We ran MACE-MPA-0 (machine-learned potential) on hexagonal La2O3 [P-3m1] and found that its bulk modulus B0 is 106 GPa. When La2O3 (P-3m1) is measured, the bulk modulus is 113 GPa (A-type hexagonal). When body-centered cubic Tl is calculated with PET-MAD-S 1.6 (machine-learned potential), the bulk modulus B0 is 27 GPa. Measurements on Tl (hcp, P63/mmc) find a bulk modulus of 35.9 GPa. When RbSn₂PCl₆ [P4/mmm] is calculated with PET-OMat-S (machine-learned potential), the bulk modulus B0 is 25 GPa. When W [Im-3m] is calculated with CHGNet 0.3.0 (machine-learned potential), the bulk modulus B0 is 264 GPa. Experiment gives it a bulk modulus of 310 GPa (bcc). When Si₅C₃Ge₂ [P3m1] is calculated with SevenNet-l3i5 (machine-learned potential), the bulk modulus B0 is 96 GPa. When Al₄PAsSb₂ [Cm] is calculated with PET-OMAD-S (machine-learned potential), the bulk modulus B0 is 61 GPa. When L12-ordered NiPt₃ is calculated with MACE-MPA-0 (machine-learned potential), the bulk modulus B0 is 240 GPa. When Al3AsBi2 [P3m1] is calculated with LDA, the bulk modulus B0 is 53 GPa.